Simulation summary

Sr2HgPAs (space group Cmc21) by mBEEF -> formation energy per atom -0.99 eV per atom
CaAg2SnSe4 (space group I-42m) by PET-OMAD-S (machine-learned potential) -> formation energy per atom -0.59 eV per atom
cubic double perovskite NbYBa2O6, (001) in-plane biaxial strain of +2.4% by LDA -> energy relative to the unstrained structure 16.79 meV atom⁻¹, mean in-plane normal stress in the tension-positive convention 7.670 GPa
Ruddlesden-Popper SnSr2O4 (space group I4/mmm), uniaxially strained by -3% along [110], zero transverse strain by HSE06+BSE -> refractive index at 589 nm including excitonic effects 2.011
S (space group P21/c), (010) biaxial strain, ε_∥ = +2%, ε_⊥ = 0 by GW (G0W0@PBEsol) -> calculated direct band gap 3.668 eV
TaAuS3 (space group Cmcm), at a pressure of 4 GPa by r²SCAN -> average volume per atom 17.9 Å³/atom
CoRh3P4S4 (space group R3) by rSCAN -> directional harmonic mean hole mass ⟨1/m_h*⟩⁻¹ 0.454 m_0
HfVS2Se2 (space group C2/m) by r2SCAN+rVV10 -> density ρ 5.839 g/cm3, mean NN distance 2.475 Å, a-axis length 13.36 Å, length of lattice vector b 3.519 Å, unit-cell parameter c 6.122 Å, β (conventional cell) 116.9 °